crystal  case  theory  remark  0 K thermochemical threshold energy [eV]
gas-phase ion-pair formation e⁻ + Al(OH)(Me-amd)2 → Al(Me-amd)2⁺ + OH⁻ + e⁻  Me-amd: N,N'-dimethylacetamidinato  B2GP-PLYP-D3(BJ)//ωB97X-D3(BJ)  not checked against measurements  7.45
gas-phase ion-pair formation e⁻ + La(NEtMe)2(OH) → La(NEtMe)2⁺ (rearranged) + OH⁻ + e⁻  -  B2GP-PLYP-D3(BJ)//ωB97X-D3(BJ)  not checked against measurements  7.89
gas-phase dissociative electron attachment e⁻ + PtCl2(cod) → PtCl2⁻ + cod  cod: 1,5-cyclooctadiene  PBE0-D3(BJ)//ωB97X-D3(BJ)  not checked against measurements  0.02
the gas-phase ion-pair formation e⁻ + YCp2Br → YCp2⁺ + Br⁻ + e⁻  -  r²SCAN-D4//ωB97X-D3(BJ)  not checked against measurements  6.37